- Sc$_2$HfIn$_3$ [P4/mmm, No. 123]: MACE-MPA-0 (machine-learned potential) bulk modulus 76 GPa
- Ta2WMo2 [Fmm2], neutral Mo vacancy (8-fold site), 35-atom cell, from the pure elements: r2SCAN+SOC (remark: doubtful: it includes the strain energy of another functional's geometry) ΔE$_f$ 4.12 eV